| crystal | space group | system | method | QS(Au) [mm/s] | Vzz(Au) [×10²¹ V/m²] | Au quadrupolar asymmetry parameter ηQ |
|---|---|---|---|---|---|---|
| AuRb2AsS4 | P21/m | 197Au Mössbauer resonance | r2SCAN+rVV10 | -6.03 | -55.0 | 0.45 |